Computed values

LDA predicts that a 6-layer stack of WSe2 in AbA BcB CaC AbA BcB AbA stacking (sites lettered from the bottom, anions in capitals) (remark: not checked against measurements) has a mean electrostatic potential at layer 2's atoms minus layer 1's (from the bottom) of -52.5 mV, a mean electrostatic potential at layer 3's atoms minus layer 2's (from the bottom) of -65.9 mV, a mean electrostatic potential at layer 4's atoms minus layer 3's (from the bottom) of -65.4 mV, a mean electrostatic potential at layer 5's atoms minus layer 4's (from the bottom) of -62.6 mV and a mean electrostatic potential at layer 6's atoms minus layer 5's (from the bottom) of 49.7 mV.
LDA gives an AbbA-BccB-CaaC-AccA-stacked 4-layer GaS (stacking listed bottom to top, anions in uppercase) (remark: not checked against measurements) a mean electrostatic potential at layer 2's atoms minus layer 1's (from the bottom) of -17.8 mV, a mean electrostatic potential at layer 3's atoms minus layer 2's (from the bottom) of -23.2 mV and a mean electrostatic potential at layer 4's atoms minus layer 3's (from the bottom) of -5.5 mV.